Simulation summary

GAM run on chalcopyrite SnCdSb2 finished: bulk elastic modulus = 30 GPa
PET-OMAD-S (machine-learned potential) run on MoTaN2 in P2, #3 finished: bulk elastic modulus = 330 GPa
PBEsol run on GaPdRuHf in I-4m2, #119 finished: bulk elastic modulus = 197 GPa
r2SCAN run on Ga2Hf6N in Fm-3m, #225 finished: bulk elastic modulus = 142 GPa